Simulation summary

Within r2SCAN, orthorhombic Ni1 Tc9 (space group Amm2) is found to have a calculated density of 11.29 g/cc, a formation energy with respect to competing phases of 29 meV/atom and a DOS at the Fermi level of 1.04 per eV per atom.
Within HSE06 with independent particles, hexagonal S2 Sc1 Tl1 (space group P6₃/mmc) (wavelength: 248) is found to have an absorption coefficient α at λ = 248 nm from the HSE06 band structure of 111.50 per μm and a HSE06 high-frequency dielectric constant in the independent-particle approximation of 7.19.
Within HSE06, half-Heusler TaIrGe is found to have a magnetic moment per atom of 0.00 μB per atom.
Within PBEsol, hexagonal C8 Nb1 (space group P6/mmm) is found to have an incompressibility of 243 GPa.
hexagonal B7 Be1 Mg4 (space group P6̄m2) was studied in r2SCAN, where its atomic volume equals 10.0 A^3/atom.
Within r2SCAN, the (100) cubic O6 Ra2 Ti1 Zr1 surface (space group Fm3̄m) is found to have a surface energy of 1.05 J/m^2.
tetragonal Ge3 In3 Li2 (space group I4̄m2) was studied in PBEsol, where its atomic volume equals 22.7 A^3/atom.
Within r2SCAN+rVV10, Ge3SiO8 (space group Cmmm) is found to have an incompressibility of 274 GPa.
monoclinic Al1 Se3 Tl1 (space group Cc) was studied in an optimally tuned hybrid (PBE-based), where its tuned percentage of short-range HF exchange equals 30.0 % and its spread of the Wannier function used for tuning equals 2.59 Å².
Within r2SCAN+rVV10, the (150) orthorhombic O1 Sc4 Y1 surface (space group Cmcm) is found to have a surface energy of 1.39 J/m^2.
Within r2SCAN+rVV10, Rb2CN2 (space group Immm) is found to have a calculated density of 2.96 g/cc, a formation energy with respect to competing phases of 31 meV/atom and a crystal binding energy relative to isolated atoms of 4.37 eV per atom.
Within r2SCAN, tetragonal Cu1 Hf1 Nb2 (space group P4/nmm) is found to have a calculated density of 10.24 g/cc, a formation energy with respect to competing phases of 30 meV/atom, a crystal binding energy relative to isolated atoms of 5.84 eV per atom and a DOS at the Fermi level of 1.07 per eV per atom.